Computed values

Calculations on AlCuMnZn (space group #99) (+3.38% shear strain between [100] and [001]) with DFT (PBE) yield a mean nearest-neighbour (NN) spacing of 2.572 Å, a distance from manganese to the closest atom in its first coordination shell of 2.559 Å and a first-shell Mn bond distance (max.) of 2.763 Å. With DFT (PBE), we obtain for F6KMn2Rb (space group #225) (+2.25% biaxial strain in the (001) plane, other dimensions held) a mean nearest-neighbour (NN) spacing of 2.341 Å, a distance from fluorine to the closest atom in its first coordination shell of 2.137 Å and a first-shell F bond distance (max.) of 2.186 Å. Calculations on SC16 AsGa (space group #205) (+3% biaxial strain in the (111) plane, other dimensions held) with DFT-LDA yield a mean nearest-neighbour (NN) spacing of 2.436 Å, a distance from arsenic to the closest atom in its first coordination shell of 2.428 Å and a first-shell As bond distance (max.) of 2.551 Å. With DFT (PBE), we obtain for CoNbSi2 (space group Pmmm) (on the lattice of CoVSi2) a mean nearest-neighbour (NN) spacing of 2.506 Å and a ⟨d_NN⟩ (Nb site, 12-fold coordination) of 2.567 Å. Calculations on Sn2Se3Te (space group P3m1) (on the lattice of Mo2Se3Te) with PBE+D3(BJ) yield a mean nearest-neighbour (NN) spacing of 2.779 Å and a ⟨d_NN⟩ (Sn site, 6-fold coordination) of 2.868 Å. Calculations on EuGaAl3 (space group I-4m2) (+2% biaxial strain in the (001) plane, other dimensions held) with DFT (PBEsol) yield a mean nearest-neighbour (NN) spacing of 2.743 Å, a distance from aluminum to the closest atom in its first coordination shell of 2.539 Å and a first-shell Al bond distance (max.) of 2.640 Å. With DFT (PBE), we obtain for Ba2BiO6Ta (space group #148) (+2% uniaxial strain along [1-100], other dimensions held) (remark: doubtful: the cells may differ in a second way, such as a distortion that only some of them made, so their differences needn't come from the stated change) a mean nearest-neighbour (NN) spacing of 2.203 Å, a distance from bismuth to the closest atom in its first coordination shell of 2.377 Å and a first-shell Bi bond distance (max.) of 2.398 Å. With DFT (PBEsol), we obtain for I5Pb2Rb (space group #140) (+2.25% biaxial strain in the (110) plane, other dimensions held) a mean nearest-neighbour (NN) spacing of 3.245 Å, a distance from lead to the closest atom in its first coordination shell of 3.119 Å and a first-shell Pb bond distance (max.) of 3.541 Å. With rev-vdW-DF2, we obtain for V2WMoS8 (space group P-6m2) (+1.5% biaxial strain in the (0001) plane, other dimensions held) a mean nearest-neighbour (NN) spacing of 2.394 Å, a distance from vanadium to the closest atom in its first coordination shell of 2.366 Å and a first-shell V bond distance (max.) of 2.367 Å. Calculations on Ba4MgZnAs4 (space group I222) (-2.25% biaxial strain in the (001) plane, other dimensions held) with DFT (PBE) yield a mean nearest-neighbour (NN) spacing of 2.894 Å, a distance from arsenic to the closest atom in its first coordination shell of 2.612 Å and a first-shell As bond distance (max.) of 2.660 Å. With DFT (PBE), we obtain for rock-salt CdTe (space group #225) (on the lattice of HgTe) a mean nearest-neighbour (NN) spacing of 3.072 Å and a ⟨d_NN⟩ (Cd site, 6-fold coordination) of 3.072 Å. With PBE+D3(BJ), we obtain for CuSn2ZnO4 (space group P4/nmm) (on the lattice of CdSn2ZnO4) a mean nearest-neighbour (NN) spacing of 2.079 Å and a ⟨d_NN⟩ (Cu site, 4-fold coordination) of 2.001 Å. With DFT (PBEsol), we obtain for a freestanding sheet of C (+1.5% biaxial strain in its plane) a mean nearest-neighbour (NN) spacing of 1.442 Å, a separation of the outermost nuclei along the surface normal of 0.000 Å, a distance from carbon to the closest atom in its first coordination shell of 1.442 Å and a first-shell C bond distance (max.) of 1.442 Å. Calculations on As2CoNi (space group #164) (-2.4% uniaxial strain along [11-20], other dimensions held) with DFT (PBE) yield a mean nearest-neighbour (NN) spacing of 2.397 Å, a distance from nickel to the closest atom in its first coordination shell of 2.432 Å and a first-shell Ni bond distance (max.) of 2.508 Å. Calculations on LaO3Ti (space group #156) (on the lattice of LaYO3) with DFT (PBE) yield a mean nearest-neighbour (NN) spacing of 2.127 Å and a ⟨d_NN⟩ (Ti site, 4-fold coordination) of 2.110 Å. Calculations on As3Nb5P3Ta (space group #8) (+2.4% shear strain between [010] and [001]) with r2SCAN meta-GGA yield a mean nearest-neighbour (NN) spacing of 2.543 Å, a distance from niobium to the closest atom in its first coordination shell of 2.518 Å and a first-shell Nb bond distance (max.) of 2.664 Å. Calculations on CMoN3Ti3 (space group #38) (-3% biaxial strain in the (001) plane, other dimensions held) with DFT (PBEsol) yield a mean nearest-neighbour (NN) spacing of 2.035 Å, a distance from molybdenum to the closest atom in its first coordination shell of 2.062 Å and a first-shell Mo bond distance (max.) of 2.249 Å. With DFT (PBE), we obtain for HfTiO4 (space group Pmmm) (+4.5% shear strain between [100] and [010]) a mean nearest-neighbour (NN) spacing of 2.009 Å, a distance from titanium to the closest atom in its first coordination shell of 1.970 Å and a first-shell Ti bond distance (max.) of 2.065 Å. Calculations on SeSnTe (space group #156) (on the lattice of PtSeTe) with rev-vdW-DF2 yield a mean nearest-neighbour (NN) spacing of 2.760 Å and a ⟨d_NN⟩ (Sn site, 6-fold coordination) of 2.780 Å. Calculations on orthorhombic Cu2GeSe3 (+1% biaxial strain in the (001) plane, other dimensions held) with r2SCAN meta-GGA yield a mean nearest-neighbour (NN) spacing of 2.401 Å, a distance from selenium to the closest atom in its first coordination shell of 2.388 Å and a first-shell Se bond distance (max.) of 2.521 Å. Calculations on HfSiO4 (space group C2) (on the lattice of TiSiO4) with DFT (PBE) yield a mean nearest-neighbour (NN) spacing of 1.705 Å and a ⟨d_NN⟩ (Hf site, 4-fold coordination) of 1.945 Å. Calculations on GeSi2Sn (space group #25) (+3% biaxial strain in the (001) plane, other dimensions held) with DFT-LDA yield a mean nearest-neighbour (NN) spacing of 2.482 Å, a distance from silicon to the closest atom in its first coordination shell of 2.435 Å and a first-shell Si bond distance (max.) of 2.590 Å. With DFT (PBEsol), we obtain for NbO8Ta2V (space group #65) (-3% biaxial strain in the (010) plane, other dimensions held) a mean nearest-neighbour (NN) spacing of 1.959 Å, a distance from tantalum to the closest atom in its first coordination shell of 1.943 Å and a first-shell Ta bond distance (max.) of 2.047 Å. Calculations on Ga3AlN3P (space group P3m1) (+3% shear strain between [11-20] and [1-100]) with DFT (PBEsol) yield a mean nearest-neighbour (NN) spacing of 1.978 Å, a distance from gallium to the closest atom in its first coordination shell of 1.950 Å and a first-shell Ga bond distance (max.) of 2.214 Å. Calculations on hcp Cd with DFT (PBE) (remark: doubtful) yield a mean nearest-neighbour (NN) spacing of 3.016 Å. Calculations on Se4SnTi (space group #10) (-3% biaxial strain in the (100) plane, other dimensions held) with r2SCAN+D3(BJ) yield a mean nearest-neighbour (NN) spacing of 2.574 Å, a distance from tin to the closest atom in its first coordination shell of 2.652 Å and a first-shell Sn bond distance (max.) of 2.693 Å. With DFT (PBE), we obtain for Ta5Si3 (space group P63/mcm) (on the lattice of Mo5Si3) a mean nearest-neighbour (NN) spacing of 2.530 Å and an average distance from the Ta site to its first coordination shell of 2.839 Å. Calculations on CuPt-ordered AsIn2P (+3% biaxial strain in the (10-10) plane, other dimensions held) with r2SCAN meta-GGA yield a mean nearest-neighbour (NN) spacing of 2.626 Å, a distance from arsenic to the closest atom in its first coordination shell of 2.654 Å and a first-shell As bond distance (max.) of 2.709 Å. Calculations on a freestanding sheet of HfS3 (+0.8% biaxial strain in its plane) with r2SCAN meta-GGA yield a mean nearest-neighbour (NN) spacing of 2.326 Å, a separation of the outermost nuclei along the surface normal of 5.821 Å, a distance from hafnium to the closest atom in its first coordination shell of 2.582 Å and a first-shell Hf bond distance (max.) of 2.738 Å. Calculations on BiSi2NbO8 (space group I-4m2) (+2.25% uniaxial strain along [001], other dimensions held) with DFT (PBE) yield a mean nearest-neighbour (NN) spacing of 1.758 Å, a distance from oxygen to the closest atom in its first coordination shell of 1.650 Å and a first-shell O bond distance (max.) of 1.673 Å. With r2SCAN meta-GGA, we obtain for a freestanding sheet of CdMoO6Se (+1.5% biaxial strain in its plane) a mean nearest-neighbour (NN) spacing of 1.807 Å, a separation of the outermost nuclei along the surface normal of 7.744 Å, a distance from molybdenum to the closest atom in its first coordination shell of 1.700 Å and a first-shell Mo bond distance (max.) of 1.902 Å. Calculations on MoP2 (space group #36) (+3% shear strain between [100] and [010]) with r2SCAN meta-GGA yield a mean nearest-neighbour (NN) spacing of 2.256 Å, a distance from molybdenum to the closest atom in its first coordination shell of 2.460 Å and a first-shell Mo bond distance (max.) of 2.514 Å.